DFT results

## LiSn3O4 (Cmmm), at 20 GPa
revTPSS results
remark: doubtful: it relaxed to a cell whose proportions differ from the given one's by over 8%
V/N: 11.7 Å3/atom

## YScGaN3 (#107)
MACE-MPA-0 (machine-learned potential) results
formation energy: -1.11 eV per atom

## ε-Ni3N
r²SCAN results
remark: doubtful: it includes the strain energy of another functional's geometry
formation energy: 0.00 eV per atom

## Au3In2Ag (#12)
WC results
V/N: 18.9 Å3/atom

## HfTi5N6 (C2/m), +1.6% biaxial strain in the (010) plane
PET-MAD-S 1.6 (machine-learned potential) results
strain energy per atom: 7.425 meV atom⁻¹
average in-plane normal stress (+ tensile, − compressive): 7.255 GPa

## TiZrVSi6 (#3)
r²SCAN results
density of states N(E) averaged over approximately EF ± 0.2 eV: 0.326 states/eV per atom

## ScCu2InS4 (#82), (100) plane strained biaxially by +0.75%
PBEsol results
V/N: 20.6 Å3/atom

## LiGa3 (Pm-3m)
PBEsol+D3(BJ) results
V/N: 15.4 Å3/atom

## ordered Ba0.5Sr0.5TiO3 (#225)
TASK results
calculated band-gap energy: 2.63 eV
measured: Ba0.5Sr0.5TiO3 (alloy, Pm-3m): optical gap = 3.96 eV (film)

## W3AlC2 (P63/mmc), -2.4% uniaxial strain along [0001], other dimensions held
LDA results
density of states N(E) averaged over approximately EF ± 0.4 eV: 0.630 states/eV per atom

## PtNi2Al3 (Fmm2), +2.4% uniaxial strain along [100]
EAM (force field) results
V/N: 14.6 Å3/atom

## BaPbZr2O6 (Amm2), +2.4% biaxial strain in the (001) plane, other dimensions held
WC results
calculated Eg (direct): 3.165 eV